Calculated properties

1. anti-Ruddlesden-Popper Ba4Sb2O in I4/mmm: GW (G₀W₀@r2SCAN) calculated band gap E$_{g}$ 1.51 eV
2. InTlPo$_{2}$ in I4/mcm: r2SCAN+rVV10 m$_{e}$* 0.15 m0
3. TbZn2 in Imma: DFT (r2SCAN) resistivity–mean free path product along the worst axis 16.0 ×10⁻¹⁶ Ω m²
4. Rb$_{3}$Cs$_{2}$F$_{6}$ in C2/m: DFT (r2SCAN) ΔH$_{f}$ -2.56 eV/atom
5. Sn$_{2}$AgSc in P4/mmm: DFT (r2SCAN) distance between the nearest silver and tin atoms 3.09 Å, distance between the nearest scandium and tin atoms 3.09 Å
6. AgRb$_{2}$BrCl$_{3}$ in Amm2: r2SCAN+rVV10 avg. Bader vol. (Rb) 27.2 Å^3, avg. Bader vol. (Ag) 22.9 Å^3, avg. Bader vol. (Br) 39.2 Å^3, avg. Bader vol. (Cl) 33.1 Å^3
7. CuErBaSe$_{3}$ in Cmcm: r2SCAN+rVV10 11 component of the elastic stiffness tensor in Voigt notation 115 GPa, 12 component of the elastic stiffness tensor in Voigt notation 38.2 GPa, 13 component of the elastic stiffness tensor in Voigt notation 22.4 GPa, 22 component of the elastic stiffness tensor in Voigt notation 79.7 GPa, 23 component of the elastic stiffness tensor in Voigt notation 33.3 GPa, 33 component of the elastic stiffness tensor in Voigt notation 117 GPa
8. Sn$_{2}$CrHf$_{6}$ in P$\bar{6}$2m: DFT (r2SCAN) incompressibility 112 GPa
9. PdCoFe$_{6}$ in R$\bar{3}$m: DFT (r2SCAN) Fe 3d PDOS per atom integrated over occupied states 6.7, Fe 3d-band center vs. E$_{F}$ (occupied states) -2.71 eV, Co 3d PDOS per atom integrated over occupied states 7.8, Co 3d-band center vs. E$_{F}$ (occupied states) -2.71 eV, Pd 4d PDOS per atom integrated over occupied states 9.2, Pd 4d-band center vs. E$_{F}$ (occupied states) -4.30 eV
10. BiCa$_{4}$AsN in I4mm: r2SCAN+rVV10 unscreened Drude plasma energy 2.47 eV, minimum principal-axis bare plasma energy ħω_p,min 2.02 eV, lowest plasmon energy 1.59 eV, width Δ(ħω) of the transparency band above the plasmon 1.11 eV, α$_{s}$ (opaque sample) 68 %, visible light transmission (VLT) through a 10 nm film 92 %
11. ordered Ba$_{0.5}$Sr$_{0.5}$InCl$_{3}$ in R3: r2SCAN+rVV10 valence-band hole effective mass within the ab plane 2.1 m0, c-axis hole effective mass 2.2 m0
12. InTi$_{4}$Ge$_{7}$ in I$\bar{4}$m2: DFT (r2SCAN) intensity reflection coefficient at 450 nm 55 %, intensity reflection coefficient at 550 nm 56 %, intensity reflection coefficient at 633 nm 55 %, intensity reflection coefficient at 650 nm 55 %
13. CaTa$_{2}$O$_{21}$P$_{6}$ in C2/m: r2SCAN + SOC valence-band spin splitting 0.00 meV, valence-band spin-splitting coefficient α 0.00 eV Å, conduction band spin-splitting energy 0.00 meV, CB spin-splitting coefficient α 0.00 eV Å
14. PtY$_{2}$B$_{10}$ in Pbam: DFT (r2SCAN) volume-normalized absorption cross section of a small nanosphere in water (400–700 nm) 15 μm²/μm³, volume-normalized absorption cross section of a small nanosphere in water (700–1350 nm) 9.3 μm²/μm³
15. NbGe in P2$_{1}$3: DFT (r2SCAN) size of the Ge NMR quadrupolar coupling C$_{Q}$ 36.3 MHz, highest nuclear quadrupole resonance frequency of germanium 6.06 MHz
16. C$_{17}$H$_{15}$BrO$_{3}$ in P$\bar{1}$: r2SCAN+rVV10 hole eff. mass (a direction) 3.6 m0, hole effective mass m$_{h}$* at 6° from [010] 40 m0